Calculated properties

According to SOGGA11, LaYSe3 in Fdd2 has an energy of mixing ΔE_mix (reference states: La₂Se₃ and Y₂Se₃, both in space group Fddd) of 19.25 meV per atom.